Computed values

monoclinic NdAu5As2 in P21/m, #11 / r²SCAN (remark: 4f levels left out) / calculated band gap 0.0 eV
ScHfIr6 in P4/mmm / r²SCAN / formation energy -0.7 eV/atom